Zr5Si3 in P-31m, No. 162 | r²SCAN | cell parameter a: 8.000 Å | c: 5.566 Å